Calculated properties

Formula  Space group  Functional  Result
monoclinic BaMn2O14Si4Sr2  No. 5  r²SCAN+U  elastic stiffness constant C44 57.6 GPa; elastic stiffness constant C55 59.5 GPa; elastic stiffness constant C66 17.6 GPa; elastic stiffness constant C15 -2.9 GPa; elastic stiffness constant C25 -5.8 GPa; elastic stiffness constant C35 -1.0 GPa
triclinic C6H5IN2O2  No. 2  r²SCAN+rVV10  elastic stiffness constant C24 -6.2 GPa; elastic stiffness constant C25 -0.9 GPa; elastic stiffness constant C26 0.0 GPa; elastic stiffness constant C34 -24.3 GPa; elastic stiffness constant C35 -9.6 GPa; elastic stiffness constant C36 5.5 GPa